Compound, Symmetry, System, Method, Remark, Result
hydrogenated amorphous silicon carbide (SiC:H) with 42% H (modelled as Si40C44H60), -, "reaction Si-Si + CH3OH → Si-OCH3 + H-Si of one molecule with one Si-Si bond, at one 2.39 Å bond picked for a low transition state, with the attacked Si bonded to 2 C and 2 Si, and the leaving Si to 1 H, 2 C and 1 Si at angles of 98°, 116° and 116° to the bond", rev-vdW-DF2 on r2SCAN+rVV10 geometries, not checked against measurements; the glass is a bond-switching model, energy of the molecular precursor state relative to the gas-phase molecule plus the empty glass 0.35 eV
SiGe (F-43m) with Mn on 3.12% of the Ge sites (7.3×10²⁰ cm⁻³), -, "ordered alloy, periodic array of neutral dopants, at the undoped r2SCAN lattice, no spin-orbit coupling", TASK on r2SCAN geometries, not checked against measurements; its carriers are neither clearly free nor bound, mag. moment/dopant 3 Bohr magnetons; spin magnetic moment at the Mn site 3.77 Bohr magnetons; magnetic moment on the ligands of Mn -0.42 Bohr magnetons
amorphous In-Ga oxide (In:Ga = 2:1), -, "O atom (neighbours In at 2.12 Å (which has 5 O), In at 2.13 Å (5 O), Ga at 2.20 Å (5 O), In at 2.38 Å (6 O); 2.22 Å from the defect) at an O vacancy (charge +2; the missing O was bonded to 4 In; nearest metals In at 2.2 Å, In at 2.3 Å, In at 2.3 Å, In at 2.5 Å and In at 3.6 Å)", r²SCAN, such values missed their lab check; a learned potential made the glass, ¹⁷O quadrupolar coupling constant C_Q -2.90 MHz; asymmetry parameter of the nuclear quadrupole interaction 0.45
amorphous In-Zn oxide (In:Zn = 2:1), -, "In atom (bonded to 5 O; 2.90 Å from the defect) at interstitial H (charge -1; as a hydroxyl; nearest metals Zn at 2.5 Å, In at 2.6 Å, In at 2.6 Å, Zn at 2.7 Å and In at 2.9 Å)", LAK on r2SCAN geometries, "such values missed their lab check, which had only other elements; a learned potential made the glass; it may ionize in a larger cell; metals trap two of the electrons, and in HSE06 such forms are almost never as stable as charge +1; includes a lasting rearrangement of the glass", quadrupole coupling constant C_Q of ¹¹⁵In 64 MHz
hydroxylated (101) face of α-cristobalite SiO2 with 4.9 OH nm⁻² present as single silanols, -, "band of the bend of OH bonded to Si (mixed with the motion of the slab's own bonds; Si-O stretch of OH bonded to Si; the lower in wavenumber of 2 such; 2 modes per cell) at the reacting site before the step O-HfCl3* + MeNH2 → O-HfCl2(NHMe)* + HCl (earlier: HfCl4 binds at O-H and loses Cl as HCl), 1.6 nm² cell", rev-vdW-DF2, "not checked against measurements; less sure, as it couples to atoms that were held", absolute IR intensity A per cell (E-field perpendicular to the surface) 100 km/mol
A-La2O3, -, "F replacing O neighboring Al replacing La (F(O)–Al(La)), charge +1, on the O site with 6 La at 2.73 Å, atom: F with 5 La at 2.56 to 2.88 Å and 6 O at 2.95 to 3.21 Å, part of the defect", HSE06 ΔSCF on r2SCAN geometries, "such values missed their lab check, which had only other elements", F 1s BE shift referenced to the fluorine-on-oxygen defect with charge +1 -0.35 eV
"hydroxylated β-Ga2O3(010), with 5.8 terminal OH and 5.8 bridging OH per nm²", -, "surface O atom (bonded to 2 Ga, and to Sn of the adsorbate; 1.7 Å below the adsorbate-free surface's top heavy atom; one of 2 alike) beside the adsorbed product of the step O-H* + O-Sn(NMe2)3* → (O)2Sn(NMe2)2* + HNMe2 (earlier: Sn(NMe2)4 binds at O-H and loses NMe2 as HNMe2), coverage 0.73 per nm²", r2SCAN on r2SCAN+rVV10 geometries, the product may have lower forms, "ground-state Bader charge of O -1.28 e; final-state Bader charge of O, including the core-hole charge -0.79 e"
a-InGaZnO4 model prepared by cooling at 3 K/ps, -, "O atom (bonded to 1 In and 2 Ga; 3.44 Å from the defect) at an O vacancy (charge +2; the missing O was bonded to 1 In and 1 Ga; nearest metals In at 2.3 Å, Zn at 2.9 Å, Ga at 3.1 Å, In at 3.2 Å and In at 3.3 Å)", LAK on r2SCAN geometries, such values missed their lab check; a learned potential made the glass; includes a lasting rearrangement of the glass, ¹⁷O quadrupolar coupling constant C_Q -3.48 MHz
the reaction Pt(CH3)3Cp(g) + 8 HCOOH(g) → Pt(s) + 16 CO(g) + 15 H2(g), -, -, CCSD(T) with measured sublimation enthalpies, -, Δ_rH(298 K) 10.29 eV
zinc-blende ZnS, F-43m, "P replacing S (P(S)), net spin 0 μB at charge +1 and 1 μB at charge 0", r²SCAN, the spin is unsure; one charge would lose its carrier to a band; this method missed its lab check, (1+/0) thermodynamic transition level above the valence band edge -0.17 eV; (1+/0) thermodynamic transition level below the conduction band edge 2.88 eV
interstitial H in a non-crystalline In-Sn-Zn mixed oxide (In:Sn:Zn = 4:1:1 by moles of metal), -, mean over O sites bonded to 2 In + 1 Zn, r²SCAN, a learned potential made the glass; not checked against measurements, site energy relative to the O-site mean in charge state +1 -0.50 eV
CH3 adsorbate on the Al/Ni-terminated NiAl(110) surface carrying 3.0 C2H5C5H4 per nm², -, 1.64 nm² cell, rev-vdW-DF2, this method missed its lab check on clean surfaces, chemisorption or physisorption energy (negative if bound) -1.56 eV
a 6-atom Pd cluster on bare GaAs(110), -, "lowest form found, unreacted with the surface", HSE06+D3(BJ)//r2SCAN+rVV10, "the same calculation in r2SCAN+rVV10 missed its lab check; an atom lies within the surface; a larger cell may hold a lower, longer shape; rests on an intact structure that is metastable against reacting with the surface", cluster binding energy per atom vs. separated adatoms on the surface (positive = bound) -0.01 eV; mean adsorption energy per atom relative to free atoms (positive = exothermic) 3.49 eV
"Si(111), with one Cl on each top Si atom", -, "F atom (in CF2; bonded to C; one of 2 alike) of reacted CF2 (turned into CClF2 (with Cl from the slab, on Si)), coverage 0.87 per nm²", r2SCAN on r2SCAN+rVV10 geometries, other products may be lower, "ground-state Bader charge of F -0.67 e; final-state Bader charge of F, including the core-hole charge 0.03 e; change in adsorbate Bader electron population from the ground state to the core-hole state (overestimates electron transfer) 0.41"
HfO2, Pca21, "N on O's site next to Sc on Hf's site, charge +3, spin 1/2, on the O site with 3 Hf at a mean 2.10 Å, about C1 symmetry, nucleus: O with 4 Hf at 2.12 to 2.28 Å, 2.51 Å from the atom with the most spin", DD-PBE0 on HSE06 geometries, the electron may be partly the host's own, isotropic hyperfine parameter a for ¹⁷O -4.62 MHz; ¹⁷O anisotropic HFCC A_aniso (A∥ = A_iso + 2A_aniso) -3.30 MHz; ¹⁷O quadrupolar coupling constant C_Q -1.45 MHz; net unpaired spin inside the atomic Voronoi polyhedron 0.018 electrons
gaseous SiMe2(NC4H8), -, name: dimethyl(pyrrolidino)silicon, G0W0@ωB97X-D3(BJ)//ωB97X-D3(BJ), not checked against measurements, "ionisation energy of occupied level 13, counted from the highest, degenerate levels grouped 14.8 eV; ionisation energy of occupied level 14, counted from the highest, degenerate levels grouped 15.0 eV; ionisation energy of occupied level 15, counted from the highest, degenerate levels grouped 16.5 eV; ionisation energy of occupied level 16, counted from the highest, degenerate levels grouped 17.2 eV; ionisation energy of occupied level 17, counted from the highest, degenerate levels grouped 19.2 eV; ionisation energy of occupied level 18, counted from the highest, degenerate levels grouped 19.4 eV"
"Ru(0001), with a quarter layer of O in hcp hollows (2×2)", -, "band of the bend of CH bonded to two C and Pt (the 7th highest in wavenumber of 7 such; 2 modes per cell) at the reacting site after the step Pt(MeCp)Me3 → Pt(MeCp)Me2* + Me*, 1.0 nm² cell", r2SCAN+rVV10, not checked against measurements; the product may have lower forms, absolute IR intensity A per cell (E-field perpendicular to the surface) 8.1 km/mol
the aqueous cleavage of the Ti-O bond of Ti(OH)3-OTi(OH)3 (a cluster model of TiO2) by HF, -, "no further explicit waters, etchant at 1 mol/L, a path on which the metal first binds the new group", PBE0-D3(BJ)/SMD//B3LYP-D4, "this method missed its lab check; includes the metal's uptake of water; the metal may hold too few waters; forms with a further bridge, which can be much lower, were left out", "ΔG_RC relative to isolated reactants (T = 25 °C) -12.7 kJ/mol; Gibbs free energy of the first transition state (Ti-F bond formation and H transfer) relative to the separated reactants at 25 °C -1.1 kJ/mol; free energy of intermediate 1 (bond not yet cleaved, new ligand other than water bound to the metal) at 25 °C with respect to the separated reactants -42.2 kJ/mol; ΔG(TS2, 2 H transfers) vs. separated reactants at 25 °C 18.6 kJ/mol; ΔG of the second intermediate vs. separated reactants (bond intact, new ligand other than H2O on the metal, 25 °C) -7.4 kJ/mol; ΔG‡ for Ti-O bond cleavage via TS3 measured from the separated reactants at 25 °C -1.3 kJ/mol"
"HCl/anatase-TiO2(001) (coverage 1.6 nm⁻², clean starting surface)", -, 1.28 nm² cell, HSE06//r2SCAN+rVV10, "a rebuilt layer, which a real surface needn't reach; the starting surface has a lower form", "change in vacuum level on surface modification, aligned to the potential in the slab interior 1.02 eV"
reaction Mo(CH2CHCH2)Cp(CO)2* → Mo(CH2CHCH)Cp(CO)2* + H* on Mo(110) precovered with 9.1 CO per nm², -, 1.75 nm² cell, r2SCAN+rVV10//rev-vdW-DF2, the same calculation in rev-vdW-DF2 missed its lab check on clean surfaces' barriers; any barrier to entering the layer is left out, "apparent activation barrier, referenced to the gas-phase reactant -2.86 eV"
wurtzite GaN, P63mc, "Li on Ga's site next to S on N's site, charge +1, spin 1, about Cs symmetry, nucleus: N with 3 Ga at 1.94 to 1.98 Å and 1 Li at 2.12 Å, with the most spin, mean of 2 alike", HSE, -, ¹⁴N isotropic hyperfine coupling constant 13.4 MHz; nitrogen-14 anisotropic hyperfine parameter (A∥ − a)/2 18.0 MHz; quadrupolar coupling constant C_Q for nitrogen-14 4.31 MHz; nuclear quadrupole coupling asymmetry η 0.05; net unpaired spin inside the atomic Voronoi polyhedron 0.766 electrons; l = 0 projected spin population in the atom's PAW sphere 0.019 electrons
CH3 adsorbed on Al/Ru-terminated RuAl(110), -, -, rev-vdW-DF2, this method missed its lab check, chemisorption or physisorption energy (negative if bound) -2.20 eV; reaction energy of formation from gaseous CH4 and gaseous H2 0.26 eV
a-InGaZnO (In:Ga:Zn = 1:2:1), -, "Ga atom (bonded to 4 O; 1.93 Å from the defect) at an O vacancy (charge +2; the missing O was bonded to 1 In, 1 Ga and 1 Zn; nearest metals Ga at 1.9 Å, Zn at 2.1 Å, In at 3.0 Å, In at 3.1 Å and In at 3.4 Å)", LAK on r2SCAN geometries, such values missed their lab check; a learned potential made the glass; the structure isn't a minimum in HSE06; includes a lasting rearrangement of the glass, C_Q(⁷¹Ga) -19.0 MHz
initially clean Rh(100) after adsorption of 13.9 F atoms per nm², -, 1.15 nm² cell, RPBE//r2SCAN+rVV10, r2SCAN+rVV10 missed its lab check on level shifts, "φ 7.12 eV; work-function difference, modified minus unmodified surface 2.20 eV"